We ran r2SCAN + dilute-defect thermodynamics on AlRe₂ (I4/mmm, tetragonal) (0.2 at% Al above stoichiometry) (remark: this method missed its lab check on diffusion in compounds; the path's top is no true saddle, so the barrier is a little low) and found that its effective activation energy for Re-vacancy-mediated diffusion in the basal plane at 300 °C (formation + migration) is 4.38 eV.